BEEF-vdW on rev-vdW-DF2 geometries gives an ordered monolayer of the thiol C6H6S (R-SH → RS* + ½ H2, R = phenyl) on clean Cu(111) single-crystal surface (remark: this kind of calculation missed its lab check; without the metal adatoms that real thiolates bind) a most favourable monolayer density in terms of energy per molecule (of 3.64, 4.55 and 5.21) of 3.64 molecules/nm².

BEEF-vdW on rev-vdW-DF2 geometries gives an ordered monolayer of the phosphonic acid C4H11O3P (R-PO(OH)2 → RPO3H* + ½ H2, R = butyl) on bare Co(0001) (remark: this kind of calculation missed its lab check) a most favourable monolayer density in terms of energy per molecule (of 3.17, 3.81 and 4.76) of 4.76 molecules/nm².

r2SCAN+rVV10 on rev-vdW-DF2 geometries gives an ordered monolayer of the phosphonic acid C18H39O3P (R-PO(OH)2 → RPO3H* + H*, R = octadecyl, H* on a surface anion) on bare m-ZrO$_2$($\bar{1}$11) surface (remark: this kind of calculation missed its lab check; at one density or more, a proton has passed between the heads, so the equation gives their average form; at one density or more, protons moved, so the layer isn't quite the equation's product) a most favorable packing density by energy per molecule (2.25 or 4.51) of 2.25 molecules/nm².

optB88-vdW on rev-vdW-DF2 geometries predicts that an ordered monolayer of the carboxylic acid C19H38O2 (R-COOH → RCOO* + H*, R = octadecyl, H* on a surface anion) on bare m-HfO$_2$(001) surface (remark: this kind of calculation missed its lab check; at one density or more, includes a rearrangement of the surface) has a most favorable packing density by energy per molecule (2.53 or 3.79) of 2.53 molecules/nm².

BEEF-vdW on rev-vdW-DF2 geometries predicts that an ordered monolayer of the phosphonic acid C6H7O3P (R-PO(OH)2 → RPO3H* + ½ H2, R = phenyl) on bare W(110) (remark: this kind of calculation missed its lab check) has a most favourable monolayer density in terms of energy per molecule (of 3.54, 4.04 and 4.72) of 3.54 molecules/nm².

optB88-vdW on rev-vdW-DF2 geometries predicts that an ordered monolayer of the thiol C12H10S (R-SH → RS* + ½ H2, R = biphenyl-4-yl) on clean Ag(111) single-crystal surface (remark: this kind of calculation missed its lab check; without the metal adatoms that real thiolates bind) has a most favourable monolayer density in terms of energy per molecule (of 3.47, 3.97 and 4.63) of 3.47 molecules/nm².

rev-vdW-DF2 predicts that an ordered monolayer of the thiol C11H22S (R-SH → RS* + H*, R = undec-10-enyl, H* on a surface anion) on pristine α-Al$_2$O$_3$(0001) (remark: this kind of calculation missed its lab check) has a most favourable monolayer density in terms of energy per molecule (of 2.56, 3.41 and 5.11) of 2.56 molecules/nm².

optB88-vdW on rev-vdW-DF2 geometries predicts that an ordered monolayer of the silanetriol C8H20O3Si (O-H* + R-Si(OH)3 → O-Si(OH)2R* + H2O, R = octyl) on 4H-SiC(0001), with one OH on each top Si atom (remark: this kind of calculation missed its lab check; on the hexagonally stacked one of this polytype's two terraces; the silanes aren't cross-linked) has a most favourable monolayer density in terms of energy per molecule (of 3.49, 4.07 and 4.88) of 4.07 molecules/nm².

rev-vdW-DF2 predicts that an ordered monolayer of the phosphonic acid C6H7O3P (R-PO(OH)2 → RPO3H* + ½ H2, R = phenyl) on clean Ta(110) single-crystal surface (remark: this kind of calculation missed its lab check; at one density or more, a proton has passed between the heads, so the equation gives their average form) has a most favourable monolayer density in terms of energy per molecule (of 3.72, 4.35 and 5.21) of 3.72 molecules/nm².

r2SCAN+rVV10 on rev-vdW-DF2 geometries gives an ordered monolayer of the carboxylic acid C11H5F17O2 (R-COOH → RCOO* + ½ H2, R = 1H,1H,2H,2H-perfluorodecyl) on clean Mo(110) single-crystal surface (remark: this kind of calculation missed its lab check; at one density or more, a carboxylate has bent over, and binds through its carbon too) a most favourable monolayer density in terms of energy per molecule (of 2.38, 2.86 and 3.58) of 2.38 molecules/nm².

BEEF-vdW on rev-vdW-DF2 geometries predicts that an ordered monolayer of the phosphonic acid C4H11O3P (R-PO(OH)2 → RPO3H* + ½ H2, R = butyl) on pristine TiN(100) (remark: this kind of calculation missed its lab check) has a most favourable monolayer density in terms of energy per molecule (of 3.2, 3.74 and 4.48) of 3.20 molecules/nm².

BEEF-vdW on rev-vdW-DF2 geometries predicts that an ordered monolayer of the thiol C4H10S (R-SH → RS* + H*, R = butyl, H* on a surface anion) on bare m-WO$_3$(001) surface (remark: this kind of calculation missed its lab check; at one density or more, protons moved, so the layer isn't quite the equation's product) has a most favorable packing density by energy per molecule (1.84 or 3.69) of 3.69 molecules/nm².

optB88-vdW on rev-vdW-DF2 geometries predicts that an ordered monolayer of the thiol C10H5F17S (R-SH → RS* + H*, R = 1H,1H,2H,2H-perfluorodecyl, H* on a surface anion) on pristine Cu$_2$O(111) (remark: this kind of calculation missed its lab check; a non-stoichiometric surface may be more stable; at one density or more, includes a rearrangement of the surface) has a most favourable monolayer density in terms of energy per molecule (of 1.61, 2.15 and 3.23) of 2.15 molecules/nm².

BEEF-vdW on rev-vdW-DF2 geometries gives an ordered monolayer of the phosphonic acid C12H27O3P (R-PO(OH)2 → RPO3* + H2, R = dodecyl) on bare Ru(0001) (remark: this kind of calculation missed its lab check) a most favourable monolayer density in terms of energy per molecule (of 3.17, 3.97 and 4.54) of 3.97 molecules/nm².

r2SCAN+rVV10 on rev-vdW-DF2 geometries predicts that an ordered monolayer of the phosphonic acid C12H27O3P (R-PO(OH)2 → RPO3H* + H*, R = dodecyl, H* on a surface anion) on bare wurtzite ZnO(10-10) (remark: this kind of calculation missed its lab check; at one density or more, a proton has passed between the heads, so the equation gives their average form; at one density or more, protons moved, so the layer isn't quite the equation's product) has a most favourable monolayer density in terms of energy per molecule (of 2.39, 2.98 and 3.98) of 2.39 molecules/nm².

r2SCAN+rVV10 on rev-vdW-DF2 geometries predicts that an ordered monolayer of the alcohol C8H18O (R-OH → RO* + H*, R = octyl, H* on a surface anion) on bare (101) surface of anatase TiO$_2$ (remark: this kind of calculation missed its lab check; at one density or more, protons moved, so the layer isn't quite the equation's product) has a most favourable monolayer density in terms of energy per molecule (of 2.58, 3.45 and 5.17) of 5.17 molecules/nm².